Simulation summary

monoclinic Tl8HfTi7W8O40F8 in Cm, No. 8 by r2SCANh -> magnetic moment 0.0 μ_B/atom
V5O12 in P21/c by r2SCAN+U (remark: the magnetic order is undecided) -> magnetic moment 0.1 μ_B/atom
orthorhombic Mg2HfS4 in Pnma, No. 62 by r2SCAN meta-GGA -> magnetic moment 0.0 μ_B/atom
tetragonal CuHg2InSe4 in I-4, No. 82 by r2SCAN+rVV10 -> magnetic moment 0.0 μ_B/atom
cubic Sr3AlO in Pm-3m, No. 221 by r2SCAN meta-GGA -> magnetic moment 0.0 μ_B/atom
Ag16Cd8PdSi7O32 in P1 by r2SCAN meta-GGA (remark: the magnetic order is undecided) -> magnetic moment 0.0 μ_B/atom
MgGe2B2O8 in P-1 by r2SCAN+rVV10 -> magnetic moment 0.0 μ_B/atom
triclinic LuIn24Al7N32 in P1, No. 1 by r2SCANh -> magnetic moment 0.0 μ_B/atom
Cr2MnFeAl2 in P4mm by r2SCAN meta-GGA -> magnetic moment 0.0 μ_B/atom
orthorhombic Ba2InGaO5 in Imma, No. 74 by r2SCAN+rVV10 -> magnetic moment 0.0 μ_B/atom
HoBr2F in P63/mmc by HSE06+D3 (remark: 4f moments left out) -> magnetic moment 0.0 μ_B/atom
monoclinic TmYO2(O2) in Cm, No. 8 by r2SCAN meta-GGA (remark: 4f moments left out) -> magnetic moment 0.0 μ_B/atom
orthorhombic Cu2GeTe2S in Imm2, No. 44 by HSE06 hybrid DFT -> magnetic moment 0.0 μ_B/atom
Cs6SeI4 in R-3c by r2SCAN+rVV10 -> magnetic moment 0.0 μ_B/atom
orthorhombic PdIn3 in Cmcm, No. 63 by r2SCAN meta-GGA -> magnetic moment 0.0 μ_B/atom
tetragonal ordered HgTe0.5S0.5 in I-42d, No. 122 by r2SCAN+rVV10 -> magnetic moment 0.0 μ_B/atom
monoclinic SrPbGeO5 in C2/c, No. 15 by r2SCAN meta-GGA -> magnetic moment 0.0 μ_B/atom
monoclinic Ge2IrSi21O48 in C2, No. 5 by r2SCAN meta-GGA (remark: the magnetic order is undecided) -> magnetic moment 0.0 μ_B/atom
LiCd2GaTe4 in I-4 by r2SCAN+rVV10 -> magnetic moment 0.0 μ_B/atom
triclinic Sr7CaCr8O32 in P1, No. 1 by r2SCAN meta-GGA -> magnetic moment 0.0 μ_B/atom
triclinic Lu17Al6TcO36 in P1, No. 1 by r2SCAN meta-GGA (remark: the magnetic order is undecided) -> magnetic moment 0.0 μ_B/atom
orthorhombic LaAu2In4 in Pnma, No. 62 by BEEF-vdW -> magnetic moment 0.0 μ_B/atom
L12 titanium trialuminide by r2SCAN+rVV10 -> magnetic moment 0.0 μ_B/atom
tetragonal Ta2MoN2 in P4/nmm, No. 129 by r2SCAN meta-GGA -> magnetic moment 0.0 μ_B/atom